the Al(CH3)3* fragmentation step giving Al(CH3)2* + CH3* on an Rh(100) slab was studied in harmonic transition-state theory on r²SCAN+rVV10//rev-vdW-DF2 (remark: the same calculation in rev-vdW-DF2 missed its lab check on barriers; it probably has a faster way to split), where its log10 of the backward rate constant in s⁻¹ (300 °C, per site at unit coverages) equals 9.9 and its log10 of the reaction probability per collision from the gas (300 °C) equals 0.0.